Computed values

We ran DFT (r2SCAN) on a neutral Se vacancy (site 3 of 4) in TaSn2S2Se4 in P3m1 (36-atom cell) and found that its electronic density of states near the Fermi level (within about 0.4 eV) is 0.265 states/eV per atom.

When the (10-10) surface plane of BiLa3Se2 in P-3m1 (7.6 Å thick layer) is calculated with SCAN+rVV10, the E_vac − E_CBM is 3.04 eV.